formula  space group  system  functional  remark  result  lab value
β1-Cu3Al  #225  -  DFT (r2SCAN)  -  density of states within about 0.4 eV of the Fermi level 0.285 states/eV per atom  -
In3PAsSb  #44  -  PET-MAD-S 1.6 (machine-learned potential)  -  elastic Debye temperature 233.3 K  -
CeGa2Al2  #139  (100) facet, film thickness 4.2 Å  DFT-PBE  -  net moment 0.21 μB per atom  -
Mg4ZnO5  #12  (100) facet, film thickness 8.6 Å  WC  -  electron affinity 3.97 eV  -
Y2Re4SiGeC2  #38  -  PET-MAD-S 1.6 (machine-learned potential)  -  shear modulus (Hill average) 73.68 GPa; Young's modulus (Hill average) 195.5 GPa; highest zone-centre vibration of the computed cell 777.0 cm⁻¹; Poisson's ratio (Hill average) 0.327; longitudinal speed of sound in a polycrystal 5.083 km/s; transverse speed of sound in a polycrystal 2.580 km/s  -
CaSnO3 (calcium stannate)  #148  -  DFT-PBEsol  -  mean electron mass 0.37 electron masses  -
TiTaGe2Si2  #5  Sc substituting for Ta (Sc_Ta), substituted fraction x = 1/6  DFT-PBEsol  -  substitution energy -0.35 eV  -
ZrTiSi2  #31  (100) facet, film thickness 7.5 Å  DFT-PBE  -  mean distance to the nearest neighbour 2.506 Å; distance between the film's outermost nuclei 5.752 Å; shortest distance between two atoms 2.386 Å  -
θ-Al2Cu  #140  -  r2SCAN+D3(BJ)  -  density of states within about 0.2 eV of the Fermi level 0.320 states/eV per atom  -
InGaPAs  #160  neutral P vacancy (V_P), 28-atom supercell, elemental reference states  PBE+D3(BJ)  doubtful: it includes the strain energy of another functional's geometry  defect formation energy 2.57 eV  -
Co (cobalt)  #225  (001) facet, film thickness 15.7 Å  EAM (force field)  -  surface energy 2.47 J/m²  Co (Fm-3m): mean surface energy = 1.95 J/m² (solid-vapour, near melting point)
Ta (tantalum)  #229  -  DFT-PBEsol  -  lattice constant a 3.283 Å; density 16.98 g/cm³; mean distance to the nearest neighbour 2.844 Å; shortest distance between two atoms 2.844 Å  a = 3.3 Å (cubic), density = 16600 kg/m³ (at STP)
Cu3AgI4  #215  -  DFT (r2SCAN)  doubtful: it includes the strain energy of another functional's geometry  energy of mixing from CuI and AgI in the F-43m structure 10.70 meV/atom  -
MgCdSSe  #156  neutral Cd vacancy (V_Cd), 36-atom supercell, elemental reference states  DFT (r2SCAN)  -  defect formation energy 3.93 eV  -
Al2CS  #8  neutral Al vacancy (V_Al) (3-fold site), biaxially strained by -1.6% in the (11-20) plane (ordered-cell indices), supercell of 32 atoms  DFT-PBEsol  -  largest spin moment on one atom 0.189 μB  -
CoCuAs4  #2  -  PET-OMat-S (machine-learned potential)  -  shear modulus (Hill average) 38.18 GPa; Young's modulus (Hill average) 100.4 GPa  -
Zn5Se2Te3  R3m  -  DFT-PBE  -  hole mass (harmonic mean over directions) 0.214 m_e  -
CoSbS (cobalt antimony sulfide)  #198  neutral antisite Sb on the Co sublattice (Sb_Co), supercell size: 24 atoms  DFT-PBEsol  -  mean outward shift of the defect site's first shell of neighbours 0.279 Å; largest shift of a host atom 0.373 Å  -
KInS2  #122  -  DFT-PBEsol  -  energy of formation -0.94 eV per atom  -
Hf2N2O  I4/mmm  -  DFT (r2SCAN)  -  energy of formation -2.54 eV per atom  -
SnGe3SeTe3  #1  neutral antisite Sn on the Ge sublattice (Sn_Ge) (site 1 of 3), biaxially strained by -1% in the (001) plane (ordered-cell indices), supercell of 32 atoms  DFT-PBE  -  mean outward shift of the defect site's first shell of neighbours 0.090 Å; largest shift of a host atom 0.120 Å  -
Sc2SeTe2  R3m  sheet, 2 layers  PBE+D3(BJ)  doubtful  electron affinity 4.67 eV  -
MgZn5O6  #156  neutral Zn vacancy (V_Zn) (site 3 of 5), supercell size: 36 atoms  DFT-PBE  doubtful: the moment doesn't fit the electron count, so bands are partly filled on this k-mesh  net spin moment of the cell 1.761 μB; largest spin moment on one atom 0.297 μB  -
LuScTaNbO8  #3  -  AM05  -  mean electron mass 2.88 electron masses  -
TiAl  P-6m2  (11-20) surface, 5.7 Å film  DFT-PBE  -  density of states within about 0.2 eV of the Fermi level 0.654 states/eV per atom  -
lautite (CuAsS)  Pnma  neutral Cu-on-S antisite, 24-atom cell  DFT-PBEsol  -  mean outward shift of the defect site's first shell of neighbours 0.140 Å; largest shift of a host atom 0.317 Å  -
4H-silicon carbide  -  (10-10) facet, d_slab = 8.0 Å, hydrogen termination  BLYP  -  ionization potential 4.90 eV  -
CrNbO4 (chromium niobate)  #109  (110) facet, film thickness 7.0 Å  DFT-PBE  -  mean distance to the nearest neighbour 1.906 Å; distance between the film's outermost nuclei 6.653 Å; shortest distance between two atoms 1.843 Å  -
Bi2Sb2Se3Te3  #8  neutral antisite Sb on the Bi sublattice (Sb_Bi) (next to 3 Se and 3 Te), 30-atom supercell, elemental reference states  PBE+D3(BJ)  -  defect formation energy 0.25 eV  -
In6N2As3Sb  #156  neutral As vacancy (V_As) (site 3 of 3), supercell size: 36 atoms  DFT (LDA)  -  mean outward shift of the defect site's first shell of neighbours -0.450 Å; largest shift of a host atom 0.661 Å  -
BaMg2P2  P-3m1  (11-20) surface, 11.0 Å film  DFT-PBE  -  electron affinity 2.74 eV  -
SnGe6Si  P3m1  neutral Sn vacancy, 32-atom cell, from the pure elements  PET-MAD-S 1.6 (machine-learned potential)  -  defect formation energy 2.29 eV  -